Simulation summary

PBE run on ordered Na0.75Li0.25I [#166] finished: incompressibility = 16 GPa
r2SCAN run on CdI2, sheet finished: electron effective mass = 0.48 m0
r2SCAN run on GdFe4Al8 [I4/mmm], -1.6% biaxial strain in the (001) plane finished: DOS near EF (about ±0.4 eV) = 0.477 states/eV per atom, spin polarisation of the electronic states near the Fermi level = -38.48 %, max. atomic spin moment ms = 6.962 μ_B
PBE run on LiBiO3 [#167] finished: density = 7.052 g/cm3, mean nearest-neighbour distance = 1.969 Å, a-axis length = 5.456 Å, c lattice constant = 14.46 Å, mean Bi-site bond distance (CN = 6) = 2.139 Å